Simulation summary

According to r2SCAN, ScCoSr<sub>2</sub>AsO<sub>3</sub> in P4/nmm has a Curie temperature T<sub>C</sub> of 32 K, a mean-field estimate of the ordering temperature of 45 K and a Curie–Weiss temperature of 45 K. When ScCoSr2AsO3 (P4/nmm) is measured, the Curie temperature is 48 K (Sr2GaO3CuS type, polycrystal) and the Curie-Weiss temperature is 78 K (polycrystal, Curie-Weiss fit).
According to r2SCAN+rVV10 with HSE06 band edges, rhombohedral Ge<sub>4</sub>As<sub>2</sub>Te<sub>7</sub> (0001)/monazite NdPO<sub>4</sub> (001) (remark: 4f levels left out) has a valence band offset E<sub>v</sub>(film) − E<sub>v</sub>(substrate) of 3.84 eV and a conduction band offset E<sub>c</sub>(film) − E<sub>c</sub>(substrate) of -3.56 eV.
According to r2SCAN+rVV10, K2AuNbSe4 in Fddd has a main component V<sub>zz</sub> of the EFG tensor at Au of -13.3 ×10²¹ V/m² and a η<sub>Q</sub>(Au) of 0.12.
At the r2SCAN level, IrNb<sub>2</sub>Ta in Ama2 shows an abs(C<sub>Q</sub>) for Ir of 40.9 MHz and a highest nuclear quadrupole resonance frequency of iridium of 21.7 MHz.
At the r2SCAN level, Rh<sub>2</sub>SrO<sub>4</sub> in I4<sub>1</sub> shows an average partial charge on strontium by Bader partitioning of 1.65 e, an average partial charge on rhodium by Bader partitioning of 1.22 e and an average partial charge on oxygen by Bader partitioning of -1.02 e.
At the r2SCAN level, Cu<sub>2</sub>PtPd in P4/mmm shows a main component V<sub>zz</sub> of the EFG tensor at Pt of -1.34 ×10²¹ V/m² and a η<sub>Q</sub>(Pt) of 0.00.
At the r2SCAN+rVV10 level, Au<sub>2</sub>Sr<sub>3</sub>As<sub>4</sub> in C2/m shows a main component V<sub>zz</sub> of the EFG tensor at Au of 40.5 ×10²¹ V/m², a η<sub>Q</sub>(Au) of 0.51, an abs(C<sub>Q</sub>) for Au of 535 MHz and a highest nuclear quadrupole resonance frequency of gold of 279 MHz.
At the HSE06 with spin–orbit coupling level, CB electrons in Li<sub>2</sub>B<sub>6</sub>O<sub>9</sub>F<sub>2</sub> in Cc shows a thermoelectric power (TEP) at 300 K with doping of 1e+21 per cubic centimetre of -10 μV K⁻¹.
At the r2SCAN level, CuIrTi<sub>2</sub> in Cmcm shows an abs(C<sub>Q</sub>) for Ir of 94.7 MHz and a highest nuclear quadrupole resonance frequency of iridium of 47.5 MHz.
At the r2SCAN level, Pt<sub>2</sub>AcLiGe<sub>2</sub> in P-3m1 shows a main component V<sub>zz</sub> of the EFG tensor at Pt of 12.1 ×10²¹ V/m² and a η<sub>Q</sub>(Pt) of 0.00.
According to r2SCAN, AgCaBa in I4mm has a total DOS at the Fermi energy of 0.71 per eV per atom and a bare Sommerfeld coefficient of 4.98 mJ/(mol K²).
At the r2SCAN level, tetragonal Ni₂IrPd in P4/mmm, tetragonal shows a Curie–Weiss temperature of 292 K.
According to r2SCAN with spin–orbit coupling, FeCo5Pt12 in Cmmm has a magnetic anisotropy constant K of 0.19 MJ/m³ and a magnetic anisotropy energy (MAE) of 0.049 meV per magnetic atom.
At the r2SCAN level, PdY<sub>2</sub>La in Pnma shows a Curie temperature T<sub>C</sub> of 55 K, a mean-field estimate of the ordering temperature of 64 K, a Curie–Weiss temperature of 64 K and an energy span of the magnon dispersion of 166 meV.
At the r2SCAN+rVV10 with HSE06 band edges level, rhombohedral GeSb<sub>2</sub>Te<sub>4</sub> (0001)/monoclinic ScAl<sub>3</sub>N<sub>4</sub> (010) [wurtzite (11-20)] (remark: this method missed its lab check) shows a conduction band offset E<sub>c</sub>(film) − E<sub>c</sub>(substrate) of -3.48 eV.
According to HSE06 with spin–orbit coupling, CB electrons in arsenic selenide in P-1 has a thermoelectric power (TEP) at 600 K with doping of 1e+21 per cubic centimetre of -64 μV K⁻¹.
According to HSE06 with spin–orbit coupling, holes in FeSn<sub>2</sub>C<sub>6</sub>N<sub>6</sub> in P-3 has a thermoelectric power (TEP) at 600 K with doping of 1e+18 per cubic centimetre of 783 μV K⁻¹, a thermoelectric power (TEP) at 600 K with doping of 1e+19 per cubic centimetre of 585 μV K⁻¹, a thermoelectric power (TEP) at 600 K with doping of 1e+20 per cubic centimetre of 388 μV K⁻¹ and a thermoelectric power (TEP) at 600 K with doping of 1e+21 per cubic centimetre of 200 μV K⁻¹.
At the r2SCAN level, TaCr3Ga2C2 in P3m1 shows a Curie temperature T<sub>C</sub> of 386 K, a mean-field estimate of the ordering temperature of 895 K, a Curie–Weiss temperature of -207 K and an energy span of the magnon dispersion of 473 meV.
At the r2SCAN+rVV10 level, PuNCl in R-3m shows a total magnetic moment per atom of 1.33 Bohr magnetons per atom.
According to r2SCAN+rVV10, hexagonal GaS (0001) grown on cubic InSb (111)A has an interfacial dipole of -0.18 eV.
According to HSE06 with spin–orbit coupling, holes in C<sub>2</sub>H<sub>6</sub>Ag<sub>2</sub>N<sub>12</sub> in C2/c has a highest power factor normalised by the relaxation time at 300 K of 5.0 ×10¹⁰ W/(m K² s), a highest power factor normalised by the relaxation time at 600 K of 9.8 ×10¹⁰ W/(m K² s) and a highest power factor normalised by the relaxation time at 900 K of 14 ×10¹⁰ W/(m K² s).
At the r2SCAN level, Ba2Ir3AuSn4 in P-4m2 shows an abs(C<sub>Q</sub>) for Au of 201 MHz and a highest nuclear quadrupole resonance frequency of gold of 101 MHz.
At the r2SCAN level, CuAg<sub>5</sub>F<sub>8</sub> in I-4 shows a one-dimensional r.m.s. amplitude of vibration of silver atoms at 298 K of 0.153 Å, a one-dimensional r.m.s. amplitude of vibration of copper atoms at 298 K of 0.129 Å and a one-dimensional r.m.s. amplitude of vibration of fluorine atoms at 298 K of 0.164 Å.
According to r2SCAN with HSE06 band edges, a missing O atom (VO) in Nb<sub>2</sub>ZrZnO<sub>8</sub> in P2 (crystallographic site 2e at (0.28, 0.8, 0.81), synthesis conditions most favoring the defect) (remark: further charges may be stable) has a defect formation energy with E<sub>F</sub> halfway between the VBM and CBM of -0.68 eV.